Al₅Sc₃ in Cmmm, No. 65 | PET-OMAD-S (machine-learned potential) | shear modulus (Hill average): 51.69 GPa | Young's modulus (Hill average): 122.8 GPa | Poisson's ratio (Hill average): 0.188 | longitudinal speed of sound in a polycrystal: 6.577 km/s | transverse speed of sound in a polycrystal: 4.077 km/s | elastic Debye temperature: 510.6 K
PbMg₄S₃Se₂ in Imm2, No. 44, keeping the PbCd₄S₃Se₂ lattice | r²SCAN+rVV10 | hole mass (harmonic mean over directions): 2.466 m_e
NbSn2 in I4/mmm | AM05 (remark: doubtful: it includes the strain energy of another functional's geometry) | energy relative to the Fddd structure: 26.40 meV/atom
Cr₄Mg₂CAs in P3̄m1, No. 164 | HISS | theoretical band gap: 0.00 eV
ordered In₀.₂Ga₀.₈P₀.₂As₀.₈ in R3m, No. 160 | r2SCAN meta-GGA | mean electron mass: 0.05 m_e
Rb₂PdH₆ in Fm3̄m, No. 225 | HSE06 hybrid DFT | volume: 17.5 Å³/atom
Sn₄CdTe₅ in P6̄m2, No. 187 | PET-MAD-S 1.6 (machine-learned potential) (remark: without LO-TO splitting) | top optical phonon: 125 cm-1
Ag₂ScAsSe₄ in Imma, No. 74 | DFT-LDA (remark: doubtful: it includes the strain energy of another functional's geometry) | energy of formation: -0.53 eV/atom